Simulation summary

Calculations on an S atom (bonded to 3 Mo at 2.39 Å; 3.1 Å from the defect's centre; 1.5 Å into the monolayer MoS2 from the interface) at an O dangling bond (backed by two Al) (charge -1; 1.1 Å into the amorphous Al2O3 from the interface) in a stack of amorphous Al2O3 on monolayer MoS2 with r2SCAN ΔSCF on HSE06+D3(BJ) geometries (remark: atoms' shifts narrowly missed their lab check; one small model of the interface; includes a wider rearrangement of the stack) yield a core-level S 2p binding-energy shift (relative to the same atom without the defect) of -0.30 eV.